Formula, Symmetry, Case, Functional, Result
Ti5P6, Cmmm, -, MACE-MPA-0 (machine-learned potential), lowest optical phonon frequency at Γ (imaginary shown as negative) -126.8 1/cm
Mn2FeRh2CoAl2, P-4m2, -, PET-OMat-S (machine-learned potential), lowest optical phonon frequency at Γ (imaginary shown as negative) 114.6 1/cm
BaTa4O6, P4/mmm, -, GGA-PBEsol, lowest optical phonon frequency at Γ (imaginary shown as negative) 89.05 1/cm
AgInSiSe4, I-4, -, PET-OMAD-S (machine-learned potential), lowest optical phonon frequency at Γ (imaginary shown as negative) 48.29 1/cm
TiMoCN, P4/mmm, on the lattice of TiZrCN, GGA-PBEsol, lowest optical phonon frequency at Γ (imaginary shown as negative) 116.5 1/cm
Mn2Cd5Ga, Pbam, -, GGA-PBEsol, lowest optical phonon frequency at Γ (imaginary shown as negative) 35.07 1/cm
C18H10Te4, P-1, at 1.5 GPa, r²SCAN+D3(BJ), lowest optical phonon frequency at Γ (imaginary shown as negative) 38.17 1/cm
Cd4HgZnTe6, P3m1, -, r²SCAN, lowest optical phonon frequency at Γ (imaginary shown as negative) 16.06 1/cm
PbFI, -, sheet, GGA-PBEsol, lowest optical phonon frequency at Γ (imaginary shown as negative) 38.49 1/cm
low cristobalite (silicon dioxide), -, -, HSE06, lowest optical phonon frequency at Γ (imaginary shown as negative) 33.21 1/cm
Cd3SeTe2, I-4m2, -, GGA-PBEsol, lowest optical phonon frequency at Γ (imaginary shown as negative) 30.08 1/cm
Sc5Rh4Cu, P4/mmm, -, SevenNet-0 (machine-learned potential), lowest optical phonon frequency at Γ (imaginary shown as negative) 35.47 1/cm
SrBa2As2, P-3m1, -, GGA-PBEsol, lowest optical phonon frequency at Γ (imaginary shown as negative) 69.97 1/cm
WCo2Ni, P4/mmm, -, SevenNet-0 (machine-learned potential), lowest optical phonon frequency at Γ (imaginary shown as negative) 123.2 1/cm
CsVCl6, C2/m, -, HISS, lowest optical phonon frequency at Γ (imaginary shown as negative) 26.69 1/cm
Ca2LaPt2PdGa3, Amm2, -, r²SCAN, lowest optical phonon frequency at Γ (imaginary shown as negative) 50.93 1/cm
Sr2Ni2CP2, C2/m, -, MACE-MPA-0 (machine-learned potential), lowest optical phonon frequency at Γ (imaginary shown as negative) 33.14 1/cm
Hf11Ru, Immm, -, PET-OMAD-S (machine-learned potential), lowest optical phonon frequency at Γ (imaginary shown as negative) 17.84 1/cm
Pt10PbSi, Pmmm, -, PET-MAD-S 1.6 (machine-learned potential), lowest optical phonon frequency at Γ (imaginary shown as negative) -85.39 1/cm
C12H20CoN2O12, C2/m, at 1.5 GPa, r²SCAN+rVV10, lowest optical phonon frequency at Γ (imaginary shown as negative) -724.3 1/cm
hafnium disulphide, P-3m1, on the lattice of HfSe2, rev-vdW-DF2, lowest optical phonon frequency at Γ (imaginary shown as negative) 133.1 1/cm
Ca2Zn4AlSi3, C222, -, r²SCAN, lowest optical phonon frequency at Γ (imaginary shown as negative) 49.66 1/cm
V7Ni, Im-3m, -, HSE06, lowest optical phonon frequency at Γ (imaginary shown as negative) 113.1 1/cm
Pb3ZrTi2O9, P4/mmm, -, SevenNet-0 (machine-learned potential), lowest optical phonon frequency at Γ (imaginary shown as negative) -225.8 1/cm
In4NP2Sb, Pmm2, -, PET-MAD-S 1.6 (machine-learned potential), lowest optical phonon frequency at Γ (imaginary shown as negative) 40.76 1/cm
Ba2BiTaO6, C2/m, -1% uniaxial strain along [100], GGA-PBEsol, lowest optical phonon frequency at Γ (imaginary shown as negative) 63.58 1/cm; direction-averaged optical dielectric constant 5.705; zero-frequency electronic refractive index (directional average) 2.389
ZrTaNi2Au2Al2, P3m1, -, PET-OMat-S (machine-learned potential), lowest optical phonon frequency at Γ (imaginary shown as negative) 81.48 1/cm
Cu2Nb2SeS5, Cm, -, SevenNet-0 (machine-learned potential), lowest optical phonon frequency at Γ (imaginary shown as negative) 70.72 1/cm
Pt2Ni3Pb4, P3m1, -, GGA-PBEsol, lowest optical phonon frequency at Γ (imaginary shown as negative) 44.23 1/cm
C6Ge3Si5, R3m, -, PET-OMAD-S (machine-learned potential), lowest optical phonon frequency at Γ (imaginary shown as negative) -50.84 1/cm
gamma-zirconium monohydride, -, +1.6% biaxial strain in the (001) plane, GGA-PBEsol, lowest optical phonon frequency at Γ (imaginary shown as negative) 145.0 1/cm
SrMgAl4, F-43m, -, MACE-MPA-0 (machine-learned potential), lowest optical phonon frequency at Γ (imaginary shown as negative) 131.2 1/cm